PBEsol+U predicts that monoclinic Zr₂K₂O₅ (space group C2/m, no. 12) has a calculated direct band gap of 3.772 eV.

PET-OMat-S (machine-learned potential) gives tetragonal AlGaCo₂Mn₂Ti₂ (space group P4̄m2, no. 115) a lowest ω_opt(Γ) (< 0 if imaginary) of 150.2 cm-1.

HSE06 predicts that tetragonal GaAgSe₂ (space group P4₂/m, no. 84) has an incompressibility of 6 GPa. When GaAgSe2 (chalcopyrite, I-42d) is measured, the bulk modulus is 65 GPa.

HSE06 predicts that orthorhombic PdCs₂F₃Cl (space group Amm2, no. 38) has a D_calc of 4.050 g cm⁻³, a mean nearest-neighbour distance of 2.335 angstrom, an a of 4.139 angstrom, a b lattice parameter of 10.39 angstrom, a length of lattice vector c of 8.857 angstrom and a d_avg (Cl site to first-shell neighbours) of 2.275 angstrom.